{"formula": "first-order saddle point on the gas-phase ligand-exchange pathway from GaF3 + SiH2I2 to GaF2I + SiH2FI", "case": "singlet path", "xc": "ωB97X-D3(BJ)", "Si-F distance (forming bond) [Å]": 1.82, "Si-F Mayer bond order (forming bond)": 0.61}
{"formula": "dissociation of adsorbed O2 into 2 O adatoms on Si-terminated tetragonal WSi2(112) at an initial O coverage of 12.9 nm⁻²", "case": "1.24 nm² cell", "xc": "r²SCAN+rVV10//rev-vdW-DF2", "remark": "not checked against measurements; the surface itself rearranges; the layer rearranges into a higher form than its reference, and a lower one may exist; it may split as it lands; may include a further rebuilding of the surface", "reaction energy (each species adsorbed separately) [eV]": -4.46}
{"formula": "copper dialuminide", "sg": "I4/mcm", "case": "random distribution of Cl on the Al sublattice, 11.9 per 100 lattice sites, or 18% of the Al sites", "xc": "r²SCAN on PBEsol geometries", "remark": "the lattice partly rebuilt itself on relaxing; a cell changed shape, which a film might not allow", "density of states at the Fermi level [states/(eV atom)]": 0.27}
{"formula": "the reaction Ru(C2H5)Cp(CO)2* → Ru(C2H5)(CO)2* + (Cp)* on Ru(0001) precovered with 3.8 NH per nm²", "case": "1.59 nm² cell", "xc": "rev-vdW-DF2", "remark": "DFT didn't follow the whole path", "Ru-C distance in the transition state (breaking bond) [Å]": 2.19, "magnitude of the transition state's imaginary frequency (rigid slab) [cm-1]": 25, "net Bader charge on the adsorbate in the transition state [e]": -1.15, "zero-point correction to the forward barrier [eV]": -0.09}